We ran MACE-MPA-0 (machine-learned potential) on Mn2FeAl3 (space group P4/mmm, #123) and found that its formation energy per atom is -0.3 eV per atom.